Calculated properties

| Compound | Space group | Theory | V/N [A^3/atom] |
|---|---|---|---|
| ScNbCo2 | P4/mmm | PET-OMat-S (machine-learned potential) | 15 |